Calculated properties

a-In–Ga–Zn–O with cation ratio In:Ga:Zn = 3:1:1, metal with a share of the trapped electrons at interstitial H (charge -1; with two electrons trapped on metals) by r²SCAN ΔSCF (remark: not checked against measurements; a learned potential made the glass; without the cell's charged background, about 0.2 eV higher per unit of positive charge; most sites may ionize in a larger cell; some sites include a lasting rearrangement of the glass; most sites are probably less stable than at charge +1) => Ga 2p core-level shift (CLS) averaged over 5 Ga sites and referenced to the mean Ga binding energy in the defect-free film -0.65 eV, ΔEB(Ga 2p) relative to the Ga average in the defect-free film (minimum of 5 Ga sites) -0.87 eV, Ga 2p chemical shift with respect to the average Ga 2p binding energy in the defect-free film, highest of 5 sites where that atom is gallium -0.22 eV
fcc Ir(111) – a-Ti2ON – fcc Ir(111) junction, a-Ti2ON melt-quenched and about 10 Å thick, lowest-energy sample out of 3 small ones, listed bottom-up, close-packed directions aligned, the two leads aligned by LDA + Landauer transport (remark: the same calculation in r2SCAN missed its lab check on sharp joins of pure metals; a learned potential made the glass; its magnetic state is unsure) => specific resistance, ↑ spin channel only 10.0 fΩ m², spin-down channel area-specific resistance 10.0 fΩ m²
the reaction CH3CHC(C)O* → CH2CHC(C)O* + H* on Mo(321) by r²SCAN+rVV10//rev-vdW-DF2 (remark: not checked against measurements) => ΔE_rxn (species adsorbed separately) -0.86 eV
amorphous Ga-Zn oxide (Ga:Zn = 5:1), Ga atom (bonded to 4 O at 1.84 to 1.94 Å), defect-free, quenched sample 1 by LAK on r²SCAN geometries (remark: such values missed their lab check; a learned potential made the glass) => quadrupole interaction constant C_Q of the ⁷¹Ga nucleus -12.9 MHz
dissociation of gaseous Al(NH2)3 into Al(NH2)2 and NH2 by B2GP-PLYP-D3(BJ)//ωB97X-D3(BJ) (remark: not checked against measurements) => BDE(0 K) 4.55 eV
cubic rhodium metal (Fm-3m), As on Rh's site at the intrinsic stacking fault on (111) by PBEsol on r²SCAN geometries (remark: not checked against measurements) => E_seg at the site nearest the fault plane, negative for binding -0.117 eV
dissociative ionization of gas-phase PF2Br by electron impact to give PFBr⁺ + F + 2e⁻ by PBE0-D3(BJ)//ωB97X-D3(BJ) (remark: not checked against measurements) => thermodynamic threshold energy at 0 K 13.78 eV
corundum (aluminum oxide), pair made of an Y-on-Al substitution and H at an interstitial site, charge -1, C3 symmetry, local vibrational mode: the highest of 2, an asymmetric Al-H-Y stretch by PBEsol at r²SCAN's lattice (remark: rough, as the stretch pulls hard on its neighbours) => ω_harm 2409 cm⁻¹
α-quartz silicon dioxide, Ag at an interstitial site, charge +2, spin 1/2, about C2 symmetry, nucleus: Ag with 6 O at 2.06 to 2.50 Å, part of the defect and with the most spin by HSE06 hybrid DFT => Voronoi atomic spin population ρ 0.546 electrons, net s-electron spin within the atom's projector augmented-wave sphere 0.008 electrons, p-projected spin magnetization within the atom's PAW sphere -0.004 electrons, d-orbital spin population in the atom's PAW sphere 0.527 electrons
surface step SiH4* + Cl* → SiH3* + HCl* on δ-Ni2Si(100) terminated by Ni, with Miller indices referred to axes b < a < c by RPBE//rev-vdW-DF2 => transition-state energy relative to the separately adsorbed reactants 1.01 eV
the gas-phase dissociation Mo(CO)(CNMe) → Mo(CNMe) + CO, CNMe: methyl isocyanide by r²SCAN-D4//ωB97X-D3(BJ) (remark: not checked against measurements; a ground state's spin is unsure) => BDE(0 K) 1.72 eV
H3PO4-assisted hydrolysis of the Si–O bond in Si(OH)3-OHf(OH)3 (hafnium silicate cluster model) in aqueous solution, microsolvated by 3 extra waters, 1 mol/L etchant, associative route by PBE0-D3(BJ)/SMD//B3LYP-D4 (remark: this method missed its lab check; in ωB97M-V/SMD it lies below a neighboring minimum, so is no barrier from that side; includes the metal's uptake of water; the metal may hold too few waters; forms with a further bridge, which can be much lower, were left out) => free energy of the third transition state (Si-O bond breaking) with respect to the isolated reactants at 25 °C 11.0 kJ mol⁻¹